Computed values

formula & case & functional & remark & shortest lanthanum–fluorine distance [Å] & average bond vector change in regions remote from the dopants [Å] \\
\hline
freestanding (001)-oriented HfO2 thin film 6 cation layers thick, cut from the ferroelectric orthorhombic Pca2_1 phase & polar axis c, 1×2 cell, with 2 × (OH⁻ added on the positive face and H⁺ added on the negative face), doped with 1 La for Hf and 1 F for O per 52 Å² cell, dopants in the middle layers & r²SCAN+rVV10 & not checked against measurements & 3.16 & 0.13 \\